Simulation summary

| formula | space group | system | method | remark | mean atomic volume [Å³/atom] |
|---|---|---|---|---|---|
| Ga2InAg3Se6 | I-4, No. 82 | - | r2SCAN | - | 25.9 |
| Rh3Ru4 | I4/mmm, No. 139 | - | r2SCAN | - | 13.7 |
| ordered Cd0.5Zn0.5S | P-4m2, No. 115 | (110) in-plane biaxial strain of +0.8% | PBEsol | - | 22.0 |
| ScIn3O6 | R-3, No. 148 | - | r2SCAN | - | 12.9 |
| Sn6H18F2N2Pd | C2/m, No. 12 | at 6 GPa | rVV10 | - | 11.1 |
| AlB5N6 | P3m1, No. 156 | at 9 GPa | GFN1-xTB (tight binding) | - | 6.6 |
| Cu3BeO4 | P-43m, No. 215 | - | AM05 | - | 9.9 |
| BiIn2AgNi3 | Cm, No. 8 | - | MACE-MPA-0 (machine-learned potential) | - | 18.5 |
| AuUCsTe3 | Cmcm, No. 63 | (010) in-plane biaxial strain of +1.2% | r2SCAN | - | 36.8 |
| CoFe3N4 | P-43m, No. 215 | (001) in-plane biaxial strain of +1% | OFR2 | - | 9.3 |
| Co4Sc3Si4 | Immm, No. 71 | - | GAM | - | 13.4 |
| MoAu5 | P-62m | +1% biaxial strain in the (0001) plane | PBEsol | - | 16.9 |
| TiCr4Se8 | P-3m1, No. 164 | - | PBEsol | - | 18.9 |
| In7Pd3 | Im-3m, No. 229 | - | PET-OMat-S (machine-learned potential) | - | 22.3 |
| C4H7BrINTe2 | Cc, No. 9 | uniaxial strain ε = -1% along [001] | r2SCAN | - | 16.7 |
| KBaP | F-43m | +2.4% biaxial strain in the (110) plane | r2SCAN | - | 38.1 |
| Cs2AgCl | Cmcm | - | PBEsol | - | 42.3 |
| Ni2AgIO6 | R3, No. 146 | (0001) in-plane biaxial strain of -2% | r2SCAN | not the ground state | 11.3 |
| AlCu6La2 | P-3m1, No. 164 | - | PBEsol | - | 16.9 |
| Zr2ZnAl | P4/mmm | - | SevenNet-l3i5 (machine-learned potential) | doubtful: it relaxed to a cell whose proportions differ from the given one's by over 8% | 18.9 |
| CdCsCl2Br | P4/mmm, No. 123 | - | CAM-B3LYP | - | 31.4 |
| BiBaSe2F | P4/nmm, No. 129 | uniaxial strain ε = +1.5% along [110] | SevenNet-0 (machine-learned potential) | - | 28.0 |
| cubic perovskite thallium manganese fluoride | - | - | PBEsol | - | 14.9 |
| RhZrHf4 | P4/mmm, No. 123 | uniaxial strain ε = +1% along [001] | r2SCAN-L | - | 20.9 |